formula  system  theory  remark  stable charge state q for EF anywhere in the Si0.75Ge0.25 band gap [e]
Sn on Si's site near the interface of pseudomorphic Si0.75Ge0.25 on Si(001)  2.0 Å from interface 1 into the Si, bonded to 4 Si atoms  HISS  one site in one model; shallow levels aren't counted  0.00
an O vacancy near the interface of HfO2/SiO2 on Si0.75Ge0.25(001) strained to Si  0.9 Å into the amorphous SiO2 from interface 1, the upper (001) face of Si0.75Ge0.25 against SiO2, at a site bonded to 2 Si  TASK  one site in one model; shallow levels aren't counted  0.00